According to AM05, PdPtSi2 (100) (Pmn21, orthorhombic) (3.5 Å film) has a work function of 4.8 eV.
At the DFT-r2SCAN level, rock salt lead(II) selenide (110) (Fm-3m, cubic) (11.0 Å film) shows a surface energy of 0.5 J/m2.